Calculations on double perovskite LiLa₂TaO₆ ([100]–[010] shear strain: +3.6%) with r2SCAN+SOC yield an energy relative to the unstrained cell of 2.539 meV/atom and a shear stress of 1.750 GPa.

Calculations on A15 Nb3Si (Pm-3n) (+2.4% uniaxial strain along [001]) with GGA-PBEsol (remark: doubtful) yield an energy relative to the unstrained cell of 6.325 meV/atom.

With optB88-vdW, we obtain for hexagonal SiO₂ (P6₂22) (+0.8% strain applied along the [0001] axis) an energy relative to the unstrained cell of 0.268 meV/atom and a uniaxial stress, positive in tension of 0.778 GPa.

Calculations on CdZn2STe2 (C222) (+2% biaxial strain in the (001) plane, other dimensions held) with r²SCAN yield an energy relative to the unstrained cell of 7.306 meV/atom and a mean in-plane stress, positive in tension of 2.263 GPa.

With GGA-PBEsol, we obtain for orthorhombic AuIn₂ (Pnma) ((010) biaxial strain, ε = +1%) an energy relative to the unstrained cell of 1.156 meV/atom and a mean in-plane stress, positive in tension of 0.776 GPa.

With PET-OMAD-S (machine-learned potential), we obtain for La2NiGa10 (I4/mmm) (+2% biaxial strain in the (100) plane) an energy relative to the unstrained cell of 2.186 meV/atom and a mean in-plane stress, positive in tension of 0.780 GPa.

With SevenNet-0 (machine-learned potential), we obtain for monoclinic Cu2GeS3 (Cc) (-1% biaxial strain in the (100) plane) an energy relative to the unstrained cell of 1.403 meV/atom and a mean in-plane stress, positive in tension of -1.194 GPa.

Calculations on Ga2ScAl3N4P2 (Cm) (-1% biaxial strain in the (001) plane) with GGA-PBEsol yield an energy relative to the unstrained cell of 2.000 meV/atom and a mean in-plane stress, positive in tension of -2.190 GPa.

With GGA-PBEsol, we obtain for tetragonal Ti₃NbCu₂ (P4/mmm) ((100) biaxial strain, ε = +2.4%) (remark: doubtful) an energy relative to the unstrained cell of -3.370 meV/atom.

Calculations on monoclinic Si₃C₄ (C2/m) ([100]–[010] shear strain: +1.5%) with PET-OMat-S (machine-learned potential) yield an energy relative to the unstrained cell of 1.235 meV/atom and a shear stress of 2.660 GPa.

Calculations on Ta2V3W (R-3m) (-2% biaxial strain in the (11-20) plane) with PET-OMAD-S (machine-learned potential) yield an energy relative to the unstrained cell of 10.15 meV/atom and a mean in-plane stress, positive in tension of -5.607 GPa.

Calculations on orthorhombic GdCu₂ (Imma) ((001) biaxial strain, ε = +3%) with SevenNet-l3i5 (machine-learned potential) yield an energy relative to the unstrained cell of 7.547 meV/atom and a mean in-plane stress, positive in tension of 2.191 GPa.

With GGA-PBEsol, we obtain for tetragonal ordered PbSe₀.₅S₀.₅ (P4/mmm) ((001) biaxial strain, ε = +1.5%) an energy relative to the unstrained cell of 5.332 meV/atom and a mean in-plane stress, positive in tension of 2.063 GPa.

Calculations on cubic InN ([110]–[001] shear strain: +6.75%) with r²SCAN yield an energy relative to the unstrained cell of 18.52 meV/atom and a shear stress of 5.664 GPa.

With MACE-MPA-0 (machine-learned potential), we obtain for orthorhombic MnFe₆Al₅ (Cmmm) ((001) biaxial strain, ε = -2%) an energy relative to the unstrained cell of 4.517 meV/atom and a mean in-plane stress, positive in tension of -2.838 GPa.

With BEEF-vdW, we obtain for cubic TiCo (Pm-3m) (-2.4% strain applied along the [111] axis) an energy relative to the unstrained cell of 4.883 meV/atom and a uniaxial stress, positive in tension of -4.707 GPa.